DFT results

At the rVV10 level, Nb4Ni2S8TeSe3 (space group P1) shows a formation energy of -0.82 eV/atom.
At the BEEF-vdW level, intermetallic UAuSn (space group P63/mmc) (remark: doubtful: it includes the strain energy of another functional's geometry) shows a formation energy of -0.24 eV/atom.
At the SevenNet-l3i5 (machine-learned potential) level, intermetallic Pt3AuZn4 (space group P4/mmm) shows a formation energy of -0.48 eV/atom.
According to r²SCAN, PdAuSn6Sb2 (palladium gold tin antimonide) (space group C2) has a formation energy of -0.05 eV/atom.